Task: estimate the MACE-MPA-0 (machine-learned potential) result for Sc2InAlO6 (space group P-6m2).
Answer: compression modulus 164 GPa

Q: What does LDA give for PtSSe (space group P21/m)?
A: The compression modulus is 75 GPa.

Task: estimate the SevenNet-0 (machine-learned potential) result for KLaZr2O6 (space group No. 25).
Answer: compression modulus 127 GPa

Q: What does PBEsol give for GaAlP2 (space group P3m1)?
A: The compression modulus is 86 GPa.

Task: estimate the revPBE+D3(BJ)-ATM result for ScAsO4 (space group No. 82).
Answer: compression modulus 10 GPa

Task: estimate the PBEsol+D3 result for CdHgSSe (space group No. 156).
Answer: compression modulus 72 GPa

Q: What does PBEsol give for LiInTe2 (space group P3m1)?
A: The compression modulus is 25 GPa.

Task: estimate the PET-OMat-S (machine-learned potential) result for TiWGe (space group No. 189).
Answer: compression modulus 185 GPa